Simulation summary

CdZnSn2As4 [I-4]
functional: r2SCAN+rVV10
elastic shear modulus: 30 GPa
E: 77 GPa

tetragonal TmAgW$_{2}$O$_{8}$ [I$\bar{4}$, no. 82]
functional: r2SCAN
elastic shear modulus: 32 GPa
E: 87 GPa